Calculated properties

## amorphous GaZnO_x (Ga/Zn = 1/1), O atom (bonded to 2 Ga and 1 Zn; 3.16 Å from the defect) at an O vacancy (charge +2; the missing O was bonded to 2 Ga and 1 Zn; nearest metals Ga at 2.0 Å, Ga at 2.1 Å, Zn at 2.1 Å, Ga at 2.2 Å and Ga at 3.2 Å)
LAK on r2SCAN geometries results
remark: such values missed their lab check; a learned potential made the glass; includes a lasting rearrangement of the glass
¹⁷O C_Q: 4.83 MHz

## Al-Ta co-doped Pbcn Hf0.5Zr0.5O2 (6.25 cat.% Al, 6.25 cat.% Ta), clamped to the polar phase's (001) plane at -2% biaxial strain, in its own lowest orientation, one quasi-random Hf14Zr14Al2Ta2O64 cell
r2SCAN+rVV10 results
Al effective coordination number: 5.9
average bond length l_av of Al: 1.949 angstrom
Hf effective coordination number: 5.7
average bond length l_av of Hf: 2.074 angstrom
Zr effective coordination number: 5.8
average bond length l_av of Zr: 2.092 angstrom

## amorphous GaZnO_x (Ga/Zn = 1/5), Zn atom (bonded to 4 O; 3.92 Å from the defect) at an O vacancy (charge 0; the missing O was bonded to 1 Ga and 3 Zn; nearest metals Zn at 1.4 Å, Zn at 1.8 Å, Zn at 1.9 Å, Ga at 3.0 Å and Zn at 3.4 Å)
DFT-r2SCAN results
remark: such values missed their lab check; a learned potential made the glass; includes a lasting rearrangement of the glass
⁶⁷Zn quadrupolar coupling constant C_Q: 19.3 MHz
quadrupolar asymmetry: 0.63

## a-In–Ga–Zn–O with cation ratio In:Ga:Zn = 3:1:1, H atom (neighbours In at 1.83 Å (which has 5 O), In at 2.29 Å (5 O); nearest O at 2.57 and 2.58 Å) at interstitial H (charge -1; as H on metal; nearest metals In at 1.8 Å, In at 2.3 Å, In at 2.7 Å, In at 3.0 Å and Ga at 3.2 Å)
DFT-r2SCAN results
remark: such values missed their lab check, which had only other elements; a learned potential made the glass; usually not the lowest form at this charge
C_Q(²H): 0.042 MHz
quadrupolar asymmetry: 0.34